crystal & space group & functional & result \\
\hline
Y3CuAl3Sn2 & P-62m & DFT-r2SCAN & elastic constant (C11) 121 GPa; elastic constant (C12) 53.8 GPa; elastic constant (C13) 51.6 GPa; elastic constant (C33) 149 GPa; elastic constant (C44) 67.2 GPa \\
HfCrSi & P-62m & DFT-r2SCAN & nearest neighbours (Cr–Si) 2.43 Å; nearest neighbours (Hf–Si) 2.71 Å \\
orthorhombic RhPtGa & Pnma & DFT-r2SCAN & elastic constant (C44) 81.7 GPa; elastic constant (C55) 69.1 GPa; elastic constant (C66) 85.6 GPa \\
orthorhombic Mg₂Pd₅Sn & Pbam & DFT-r2SCAN & colour CIELAB (L*) 84; colour CIELAB (a*) 1; colour CIELAB (b*) 5; colour CIELAB (C*) 5 \\
monoclinic Na₄CuPd₃O₈ & C2/m & r2SCAN+U & volume 11.5 Å³ per atom \\
CuGa2Se4 & P-42m & DFT-r2SCAN & resistivity times mean free path along worst axis 41.8 ×10⁻¹⁶ Ω m² \\
rhombohedral CaAg₄ZnIn₂ & R3̄m & DFT-r2SCAN & states at the Fermi level per eV per atom of its element (Ca 3d) 0.47; states at the Fermi level per eV per atom of its element (Ag 4d) 0.048; states at the Fermi level per eV per atom of its element (Zn 3d) 0.005; states at the Fermi level per eV per atom of its element (In 5s) 0.063; states at the Fermi level per eV per atom of its element (In 5p) 0.58 \\
rhombohedral Pb₄LuSb₃O₁₃ & R3m & DFT-r2SCAN & electrons per atom (filled shells, Lu 4f) 14; band centre from the valence band top (filled shells, Lu 4f) -1.43 eV; electrons per atom (filled shells, Sb 5s) 0.7; band centre from the valence band top (filled shells, Sb 5s) -8.22 eV; electrons per atom (filled shells, Sb 5p) 1.1; band centre from the valence band top (filled shells, Sb 5p) -4.81 eV \\